{"compound": "CaIrSi₃", "space_group": "I4mm", "method": "PET-OMAD-S (machine-learned potential)", "volume [Å3/atom]": 17.1}